Computed values

DFT-r2SCAN gives LiCuF$_2$ (R$\bar{3}$m) a bulk modulus of 65 GPa.

DFT-r2SCAN predicts that BaRh12Si6 (R-3m) has a bulk modulus of 164 GPa.